DFT (LDA) run on CsKNa₂Mg₄Bi₄ in I4mm (remark: doubtful: it includes the strain energy of another functional's geometry) finished: mixing energy relative to KNaMg₂Bi₂ and CsNaMg₂Bi₂ in the P4mm structure = 9.619 meV atom⁻¹